Relaxed structures from a DFT study of these cases:
- an O vacancy with added H near the interface of orthorhombic Hf0.5Zr0.5O2(100) on amorphous SiO2
- an O vacancy near the interface of orthorhombic Hf0.5Zr0.5O2(100) on amorphous SiO2

They can include metastable forms and reference structures, such as a clean host or a free molecule. Learned potentials proposed many of the starting structures, and made any amorphous part.

A periodic cell (HHf25O173Si37Zr25, net moment 1 μB), relaxed in HSE06:
261
Lattice="11.3069 0 0 0.0483 11.343 0 0 0 25.8547" pbc="T T T"
O 9.701 7.988 0.033
O 11.216 10.25 0.062
O 6.752 1.066 0.186
O 2.889 6 0.173
O 4.964 7.646 0.243
O 9.321 1.891 0.286
O 0.355 6.783 0.33
O 7.278 8.849 0.264
O 4.916 4.148 0.42
O 2.464 10.925 0.383
Zr 2.418 1.836 0.961
Zr 9.121 4.129 0.959
Hf 1.101 4.974 0.962
Hf 3.571 9.302 1.078
Zr 11.312 8.592 1.218
Zr 4.653 5.85 1.318
Zr 6.841 10.691 1.294
Hf 10.471 0.607 1.442
Hf 5.92 2.789 1.374
Hf 8.238 7.407 1.42
O 4.248 1.624 1.788
O 8.799 10.754 1.759
O 10.912 3.72 1.852
O 6.588 6.232 1.914
O 1.878 8.458 1.905
O 7.694 3.339 2.441
O 2.016 3.415 2.439
O 5.33 10.092 2.423
O 0.938 1.1 2.462
O 8.895 5.62 2.596
O 9.917 7.938 2.574
O 3.21 5.596 2.678
O 4.183 7.91 2.671
O 11.037 10.239 2.696
O 6.482 1.032 2.753
O 0.717 6.154 2.947
O 5.299 4.057 3.014
O 7.499 8.708 2.966
O 3.026 10.745 3.027
O 9.799 1.639 3.105
Zr 4.601 0.518 3.62
Zr 0.255 2.858 3.624
Zr 2.451 7.34 3.64
Zr 7.073 5.124 3.661
Zr 9.272 9.716 3.727
Hf 7.957 1.829 4.03
Hf 3.424 4.077 4.022
Hf 10.325 6.305 4.022
Hf 5.659 8.599 3.993
Hf 1.268 10.893 3.986
O 3.491 1.986 4.451
O 10.337 4.257 4.528
O 1.27 8.808 4.507
O 8.128 11.135 4.537
O 5.873 6.525 4.564
O 0.521 1.292 5.026
O 5.088 10.362 5.033
O 7.31 3.578 5.07
O 2.785 5.834 5.149
O 9.602 8.112 5.055
O 1.676 3.567 5.232
O 8.469 5.856 5.239
O 6.207 1.319 5.34
O 3.962 8.103 5.25
O 10.735 10.389 5.272
O 7.021 8.876 5.646
O 4.647 4.221 5.717
O 0.206 6.543 5.716
O 2.485 11.094 5.715
O 9.19 2.049 5.756
Zr 2.317 1.805 6.282
Zr 9.098 4.102 6.303
Zr 4.594 6.302 6.296
Zr 0.106 8.645 6.267
Zr 6.863 10.923 6.292
Hf 10.373 0.643 6.607
Hf 8.182 7.503 6.569
Hf 3.664 9.678 6.607
Hf 5.864 2.909 6.681
Hf 1.373 5.144 6.674
H 6.468 6.517 7.128
O 1.935 8.573 7.136
O 4.135 1.738 7.181
O 10.927 4.029 7.188
O 8.691 10.854 7.177
O 0.831 1.146 7.589
O 9.921 7.968 7.637
O 5.416 10.237 7.644
O 7.661 3.416 7.748
O 3.153 5.649 7.727
O 8.671 5.749 7.819
O 11.048 10.23 7.824
O 1.978 3.398 7.937
O 4.27 7.984 7.863
O 6.528 1.16 7.982
O 0.756 6.286 8.342
O 7.541 8.599 8.303
O 9.785 1.755 8.426
O 3.078 10.83 8.371
O 5.23 3.88 8.468
Zr 0.173 2.885 8.948
Zr 6.914 5.178 8.921
Zr 2.509 7.438 8.88
Zr 9.239 9.761 8.882
Zr 4.743 0.657 8.955
Hf 1.233 10.832 9.146
Hf 10.192 6.42 9.169
Hf 5.715 8.719 9.257
Hf 7.938 1.932 9.354
Hf 3.406 4.039 9.363
O 5.681 6.594 9.604
O 1.225 8.782 9.653
O 10.298 4.364 9.81
O 3.528 1.967 10.005
O 8.316 11.288 9.977
O 0.646 1.224 10.101
O 9.609 8.168 10.214
O 5.184 10.478 10.224
O 2.721 5.842 10.268
O 7.301 3.722 10.415
O 8.425 5.984 10.4
O 10.725 10.389 10.361
O 3.91 8.209 10.535
O 6.203 1.465 10.633
O 1.6 3.556 10.628
O 7.028 8.967 10.917
O 11.305 6.562 10.997
O 9.162 2.229 11.142
O 4.661 4.325 11.054
O 2.273 10.853 11.123
Zr 4.447 6.415 11.436
Zr 0.129 8.674 11.434
Zr 2.172 1.555 11.519
Zr 9.044 4.296 11.494
Hf 9.978 0.422 11.663
Zr 6.735 10.972 11.675
Hf 1.229 5.286 11.85
Hf 8.24 7.576 11.814
Hf 5.901 3.058 12.111
O 6.381 6.42 12.116
O 1.818 8.241 12.275
Hf 3.348 9.506 12.311
O 10.862 4.01 12.513
O 0.261 1.5 12.6
O 8.448 11.136 12.588
O 3.01 5.832 12.831
O 9.891 8.2 12.87
O 10.96 10.344 12.937
O 3.457 1.01 12.975
O 8.772 5.828 12.984
O 6.074 1.281 13.134
O 5.156 10.412 13.072
O 7.445 3.836 13.223
O 4.614 7.766 13.163
O 1.886 3.288 13.272
Si 0.274 2.884 13.409
Si 6.107 7.273 13.539
O 7.289 8.318 13.504
O 4.525 3.429 13.572
Si 4.782 0.522 13.779
O 0.803 5.867 13.768
Si 10.33 9.292 14.012
Si 7.804 5.182 14.136
O 2.701 9.866 14.171
Si 2.277 6.137 14.32
Si 3.158 3.519 14.383
O 6.476 6.053 14.581
O 0.3 8.735 14.811
O 11.03 2.685 14.864
O 9.2 9.604 15.127
O 2.889 4.899 15.169
O 2.527 7.454 15.195
Si 1.868 8.939 15.178
O 4.751 0.676 15.406
O 2.859 2.364 15.481
O 8.67 5.012 15.484
O 0.352 0.304 15.989
Si 11.052 1.777 16.199
Si 4.097 1.833 16.368
O 5.055 3.148 16.537
O 9.508 7.364 16.459
O 9.501 1.588 16.601
Si 9.21 8.953 16.626
Si 9.39 5.779 16.728
O 1.778 9.56 16.691
O 10.782 5.017 17.052
Si 0.544 10.5 17.149
O 0.531 2.647 17.311
O 7.485 3.066 17.335
O 7.788 9.158 17.429
O 10.448 9.69 17.387
Si 6.026 3.578 17.755
O 3.669 1.397 17.875
Si 8.693 2.167 17.868
Si 11.068 3.82 18.12
O 6.079 5.154 18.148
O 8.612 5.573 18.111
O 0.853 11.326 18.51
O 8.092 0.934 18.702
O 9.726 3.099 18.707
Si 7.075 8.919 18.896
Si 7.316 5.81 19.006
O 5.543 2.75 19.052
O 5.464 9.066 19.193
Si 4.24 1.846 19.343
O 0.641 4.338 19.342
O 7.298 7.382 19.289
O 1.277 6.893 19.698
O 7.794 9.952 19.91
Si 8.453 0.052 20
Si 0.318 10.935 19.985
O 4.696 0.535 20.142
O 0.567 9.361 20.066
O 10.072 11.225 20.12
O 3.283 2.656 20.387
O 7.445 5.065 20.425
Si 1.155 5.431 20.38
O 3.09 8.709 20.42
Si 1.553 8.225 20.577
Si 4.693 8.793 20.617
O 2.624 5.084 20.914
O 0.994 0.413 21.153
O 5.068 4.347 21.236
O 7.987 0.868 21.287
Si 3.554 3.894 21.433
O 5.205 7.452 21.369
Si 4.683 0.167 21.722
Si 6.574 4.612 21.704
O 0.191 5.523 21.683
O 5.056 9.941 21.704
O 1.067 7.943 22.1
O 7.224 3.252 22.259
O 3.262 0.428 22.383
Si 7.238 1.658 22.441
O 5.746 1.056 22.548
Si 1.688 0.636 22.578
O 6.503 5.766 22.84
Si 0.462 6.627 22.846
Si 5.477 7.021 22.908
O 3.335 3.657 23.025
O 1.373 2.109 23.171
O 4.105 6.68 23.671
O 10.413 6.774 23.704
O 1.241 10.902 23.692
O 8.082 1.404 23.801
O 6.186 8.216 23.766
O 1.63 6.229 23.871
Si 2.485 2.839 24.14
Si 2.845 6.945 24.685
O 3.298 1.738 24.977
O 2.686 8.471 25.186
Si 7.937 1.906 25.303
Si 10.201 6.45 25.294
Si 5.896 8.675 25.27
Si 1.154 11.087 25.278
O 1.859 3.576 25.498
O 10.687 4.806 25.545
O 7.451 3.406 25.664
O 5.227 10.099 25.657
O 0.598 1.21 25.795
O 8.65 5.905 25.844

A periodic cell (HHf25O173Si37Zr25, charge -1), relaxed in HSE06:
261
Lattice="11.3069 0 0 0.0483 11.343 0 0 0 25.8547" pbc="T T T"
O 9.713 7.993 0.043
O 11.23 10.24 0.067
O 6.755 1.069 0.183
O 2.899 6.001 0.167
O 4.971 7.648 0.246
O 9.328 1.89 0.281
O 0.374 6.794 0.323
O 7.286 8.855 0.262
O 4.928 4.162 0.413
O 2.473 10.931 0.386
Zr 2.415 1.839 0.969
Zr 9.127 4.139 0.961
Hf 1.112 4.99 0.99
Hf 3.579 9.317 1.112
Zr 11.329 8.589 1.239
Zr 4.658 5.856 1.33
Zr 6.847 10.696 1.304
Hf 10.474 0.607 1.446
Hf 5.92 2.8 1.376
Hf 8.244 7.414 1.426
O 4.25 1.634 1.781
O 10.914 3.72 1.849
O 8.804 10.759 1.755
O 6.596 6.237 1.915
O 1.895 8.455 1.914
O 7.694 3.345 2.434
O 2.007 3.415 2.433
O 5.335 10.091 2.429
O 0.943 1.098 2.457
O 8.906 5.624 2.584
O 9.922 7.942 2.58
O 6.483 1.037 2.745
O 3.19 5.6 2.662
O 4.201 7.899 2.68
O 11.039 10.242 2.7
O 0.715 6.152 2.938
O 5.294 4.075 3.009
O 7.504 8.713 2.963
O 3.036 10.735 3.015
O 9.801 1.642 3.098
Zr 4.611 0.526 3.628
Zr 0.24 2.859 3.635
Zr 7.089 5.131 3.665
Zr 2.482 7.339 3.679
Zr 9.273 9.719 3.739
Hf 7.957 1.836 4.037
Hf 3.401 4.074 4.011
Hf 10.332 6.31 4.029
Hf 5.662 8.603 4.017
Hf 1.278 10.893 3.988
O 3.458 1.97 4.42
O 10.329 4.263 4.522
O 1.276 8.807 4.502
O 8.132 11.146 4.534
O 5.884 6.517 4.577
O 0.52 1.288 5.017
O 5.095 10.378 5.034
O 7.33 3.584 5.054
O 2.793 5.826 5.15
O 9.615 8.121 5.057
O 1.66 3.566 5.224
O 8.477 5.883 5.216
O 6.211 1.349 5.329
O 3.982 8.105 5.253
O 10.742 10.392 5.27
O 7.042 8.898 5.637
O 4.566 4.156 5.711
O 0.218 6.544 5.712
O 2.485 11.084 5.71
O 9.197 2.055 5.752
Zr 2.327 1.802 6.278
Zr 9.069 4.126 6.311
Zr 4.686 6.201 6.337
Zr 0.11 8.649 6.268
Zr 6.858 10.961 6.297
Hf 10.373 0.651 6.605
Hf 8.181 7.52 6.577
Hf 3.668 9.663 6.608
Hf 5.872 2.981 6.707
Hf 1.385 5.14 6.676
O 1.931 8.568 7.134
O 4.129 1.714 7.164
O 10.92 4.03 7.182
H 6.446 6.736 7.184
O 8.699 10.859 7.168
O 0.838 1.146 7.58
O 9.925 7.974 7.639
O 5.42 10.233 7.632
O 3.175 5.626 7.743
O 7.722 3.371 7.789
O 8.67 5.758 7.795
O 11.059 10.231 7.82
O 1.973 3.394 7.937
O 4.248 8.002 7.889
O 6.54 1.146 7.975
O 0.759 6.283 8.337
O 7.557 8.634 8.319
O 9.8 1.726 8.438
O 3.081 10.83 8.372
O 5.211 3.736 8.555
Zr 6.852 5.166 8.817
Zr 4.744 0.675 8.936
Zr 0.161 2.884 8.938
Zr 2.509 7.432 8.879
Zr 9.249 9.778 8.876
Hf 1.24 10.837 9.14
Hf 10.182 6.424 9.166
Hf 5.714 8.715 9.244
Hf 7.931 1.942 9.36
Hf 3.39 4.023 9.383
O 5.638 6.571 9.596
O 1.233 8.785 9.656
O 10.301 4.37 9.804
O 3.508 1.946 10.021
O 8.323 11.285 9.993
O 0.656 1.226 10.097
O 9.613 8.185 10.215
O 5.195 10.482 10.201
O 2.711 5.846 10.278
O 7.286 3.733 10.424
O 8.444 6.002 10.397
O 10.733 10.399 10.36
O 6.201 1.464 10.629
O 1.594 3.558 10.635
O 3.907 8.216 10.56
O 7.011 8.957 10.93
O 11.307 6.574 10.99
O 9.165 2.237 11.134
O 4.631 4.32 11.084
O 2.268 10.845 11.136
Zr 4.447 6.413 11.436
Zr 0.129 8.684 11.425
Zr 2.162 1.55 11.524
Zr 9.024 4.313 11.472
Hf 9.958 0.426 11.653
Zr 6.728 10.968 11.663
Hf 1.221 5.293 11.845
Hf 8.241 7.576 11.803
Hf 5.903 3.064 12.093
O 6.382 6.419 12.114
O 1.803 8.244 12.297
Hf 3.343 9.496 12.31
O 10.852 4.02 12.508
O 0.242 1.505 12.599
O 8.438 11.139 12.595
O 2.998 5.838 12.836
O 9.893 8.202 12.87
O 10.953 10.353 12.936
O 3.441 1.014 12.993
O 8.769 5.831 12.985
O 6.066 1.285 13.125
O 5.145 10.416 13.067
O 7.443 3.833 13.229
O 4.614 7.758 13.177
O 1.877 3.288 13.274
Si 0.261 2.894 13.398
Si 6.11 7.269 13.538
O 7.293 8.311 13.513
O 4.527 3.426 13.584
Si 4.776 0.528 13.772
O 0.79 5.868 13.773
Si 10.324 9.299 14.004
Si 7.802 5.181 14.13
O 2.704 9.863 14.185
Si 2.265 6.138 14.32
Si 3.154 3.522 14.377
O 6.475 6.049 14.583
O 0.288 8.753 14.825
O 11.028 2.699 14.861
O 9.194 9.613 15.123
O 2.879 4.899 15.17
O 2.507 7.45 15.209
Si 1.86 8.941 15.181
O 4.755 0.683 15.405
O 2.856 2.373 15.487
O 8.669 5.017 15.485
O 0.352 0.316 15.989
Si 11.056 1.792 16.191
Si 4.099 1.839 16.361
O 5.059 3.152 16.541
O 9.504 7.374 16.466
O 9.505 1.6 16.602
Si 9.206 8.964 16.619
Si 9.387 5.787 16.723
O 1.769 9.565 16.699
O 10.781 5.031 17.056
Si 0.537 10.511 17.147
O 0.532 2.66 17.309
O 7.489 3.074 17.345
O 7.783 9.169 17.427
O 10.438 9.706 17.388
Si 6.027 3.584 17.756
O 3.674 1.405 17.874
Si 8.7 2.176 17.87
Si 11.071 3.832 18.119
O 8.611 5.579 18.11
O 6.078 5.16 18.15
O 0.791 0 18.509
O 8.105 0.939 18.703
O 9.731 3.108 18.711
Si 7.075 8.927 18.893
Si 7.316 5.817 19.004
O 5.547 2.757 19.056
O 5.464 9.073 19.194
Si 4.242 1.854 19.342
O 0.643 4.349 19.343
O 7.298 7.39 19.285
O 1.286 6.901 19.698
O 7.793 9.958 19.909
Si 8.455 0.057 20.004
Si 0.32 10.944 19.986
O 4.697 0.542 20.14
O 0.578 9.37 20.051
O 10.072 11.221 20.138
O 3.287 2.663 20.388
O 7.443 5.076 20.425
Si 1.16 5.44 20.383
O 3.096 8.716 20.428
Si 1.557 8.234 20.578
Si 4.699 8.803 20.623
O 2.63 5.089 20.912
O 0.995 0.417 21.157
O 5.07 4.352 21.243
O 7.982 0.876 21.286
Si 3.555 3.899 21.439
O 5.216 7.464 21.372
Si 4.683 0.179 21.721
Si 6.576 4.622 21.707
O 0.198 5.536 21.685
O 5.064 9.954 21.704
O 1.057 7.96 22.095
O 7.231 3.262 22.256
O 3.261 0.435 22.377
Si 7.24 1.668 22.444
O 5.744 1.073 22.545
Si 1.688 0.643 22.585
O 6.51 5.778 22.84
Si 0.467 6.641 22.851
Si 5.483 7.034 22.916
O 3.33 3.662 23.027
O 1.371 2.118 23.169
O 4.109 6.69 23.669
O 10.419 6.784 23.707
O 1.247 10.905 23.694
O 8.083 1.41 23.8
O 6.188 8.229 23.77
O 1.644 6.249 23.861
Si 2.48 2.846 24.15
Si 2.854 6.96 24.694
O 3.294 1.738 24.972
O 2.698 8.484 25.191
Si 7.942 1.909 25.307
Si 10.211 6.459 25.302
Si 5.898 8.682 25.281
Si 1.163 11.083 25.285
O 1.86 3.582 25.506
O 10.697 4.819 25.553
O 7.458 3.411 25.658
O 5.231 10.106 25.667
O 0.6 1.206 25.79
O 8.655 5.913 25.837
